B at the Σ5 (001) twist GB in bcc Mo, one solute atom per 0.99 nm² / r²SCAN (remark: this method missed its lab check) / segregation energy from an interstitial site in bulk Mo (negative if bound) (most stable site) -3.45 eV